DFT results

Q: What does RPBE on rescaled r2SCAN geometries give for the O-O pair (interstitial O) in Rh (Fm-3m) (108-site supercell) (remark: not checked against measurements; the interaction reaches far, so further shells and periodic images may matter)?
A: The binding energy (of the most stable configuration found, positive if they attract) is 0.298 eV.

Task: estimate the B2GP-PLYP-D3(BJ)//ωB97X-D3(BJ) result for gaseous Mo(CO)3(PMe3) (name: tricarbonyl(trimethylphosphine)molybdenum) (remark: not checked against measurements).
Answer: vertical ionization energy 7.58 eV, adiabatic ionization energy 7.22 eV, vertical electron affinity 0.95 eV, adiabatic electron affinity 1.09 eV and anion vertical detachment energy 1.19 eV

Q: What does scalar-relativistic r2SCAN give for an isolated pair of neutral Tc and Ag atoms (lowest electronic state found, positive if the Ag end is positive)?
A: The dipole moment (0.8 Å apart) is -3.23 D, the dipole moment (0.9 Å apart) is -3.59 D, the dipole moment (1 Å apart) is -3.93 D, the dipole moment (1.1 Å apart) is -4.17 D, the dipole moment (1.2 Å apart) is -4.14 D and the dipole moment (1.3 Å apart) is -3.85 D.

Q: What does rev-vdW-DF2 give for TaCp adsorbed on Si-terminated TaSi2(10-12)?
A: The net Bader charge on the adsorbate is 0.73 e, the work function change on adsorption (one adsorbate per 1.53 nm²) is -0.63 eV and the highest harmonic wavenumber of the adsorbate is 3159 cm-1.

Task: estimate the HSE06 ΔSCF on r2SCAN+rVV10 geometries result for a C atom (in C10H10ClHf; bonded to H, 2 C and Hf; one of 10 alike) of the adsorbed product of the step O-H* + HfCp2Cl2 → O-Hf(C5H5)2Cl* + HCl on hydroxylated m-HfO2(-111) with terminal and bridging OH coverages of 2.3 and 2.3 nm⁻² (coverage 0.76 × 10¹⁴ cm⁻²) (remark: its lab check passed, but had no case like this; the product may have lower forms).
Answer: core-level C 1s binding energy (from the vacuum level of the adsorbate-free surface, calibrated to one measured line) 290.04 eV

Q: What does rev-vdW-DF2 with HSE06 band edges give for a Ge_Be center in wurtzite BeO (Δμi = 0 for all elements, relative to the elemental phases) (remark: not checked against measurements)?
A: The formation energy with Fermi level in mid gap is 7.99 eV and the most stable charge with Fermi level in mid gap is 0.00 e.

Task: estimate the LC-ωPBE-D3(BJ)/SMD//B3LYP-D4 result for the aqueous Sn(OH)3-OSn(OH)3 + F⁻ reaction (Sn–O cleavage, SnO2 cluster model) (microsolvated by 4 extra waters, 1 mol/L etchant, metal binds the entering ligand first) (remark: this method missed its lab check; the metal has fewer neighbors than in many solids, so may react far more easily than its film; the metal may hold too few waters; ωB97M-V's barriers on metals are below measured ones; forms with a further bridge, which can be much lower, were left out).
Answer: Gibbs energy barrier at 25 °C (largest rise from the reactants or any minimum reached first) 53.3 kJ/mol and log10 of the Eyring rate per bond in s⁻¹ (25 °C, 1 mol/L of etchant) 3.5

Q: What does r2SCAN+rVV10 give for the reaction Ta(NtBu)(NMe2)3 → Ta(NtBu)(NMe2)2* + NMe2* (Ta(NtBu)(NMe2)3 = (tert-butylimido)tris(dimethylamido)tantalum) at a full inhibitor layer of aniline (bound by aniline → C6H6N* + ½ H2; 1.9 per nm²), less one molecule per cell, on bare Ru(0001) (1.57 nm² cell) (remark: not checked against measurements)?
A: The transition-state energy (relative to the separated reactants) is -1.86 eV, the activation barrier (from the adsorbed state) is 1.22 eV, the shift of the transition-state energy by the inhibitor (inhibited less uninhibited surface, each at its best site) is 1.78 eV and the reaction energy (from the separated reactants to the adsorbed products) is -2.25 eV.